Computed values

AlFe2V [No. 225] / r²SCAN / volumetric mass density: 6.96 g cm⁻³ / decomposition energy ΔEd (compound minus competing phases): -43 meV/atom / cohesive energy: 4.66 eV per atom
B2 RuV [No. 221] / r²SCAN / volumetric mass density: 9.38 g cm⁻³ / decomposition energy ΔEd (compound minus competing phases): 17 meV/atom / cohesive energy: 5.80 eV per atom / Fermi-level density of states: 0.97 per eV per atom
BiLi2S3SbSe [No. 160] / r2SCAN+rVV10 / volumetric mass density: 5.06 g cm⁻³ / decomposition energy ΔEd (compound minus competing phases): 26 meV/atom / cohesive energy: 3.35 eV per atom
Mn3Si2V3 [No. 155] / r²SCAN / volumetric mass density: 6.46 g cm⁻³ / cohesive energy: 4.54 eV per atom / Fermi-level density of states: 0.647 per eV per atom
Ga3GeMg3Ni8Ti [No. 221] / r²SCAN / volumetric mass density: 7.24 g cm⁻³ / decomposition energy ΔEd (compound minus competing phases): 57 meV/atom / cohesive energy: 4.06 eV per atom / Fermi-level density of states: 0.58 per eV per atom
AsCu4IrPd2Pt [No. 38] / r2SCAN+rVV10 / volumetric mass density: 12.50 g cm⁻³ / decomposition energy ΔEd (compound minus competing phases): 128 meV/atom / cohesive energy: 4.78 eV per atom / Fermi-level density of states: 0.34 per eV per atom
CsCl-type CuY / r2SCAN+rVV10 / volumetric mass density: 6.18 g cm⁻³ / decomposition energy ΔEd (compound minus competing phases): 17 meV/atom / cohesive energy: 4.45 eV per atom / Fermi-level density of states: 0.53 per eV per atom
BiCu4O12TlW2 [No. 19] / r2SCAN+U / volumetric mass density: 7.38 g cm⁻³ / decomposition energy ΔEd (compound minus competing phases): 81 meV/atom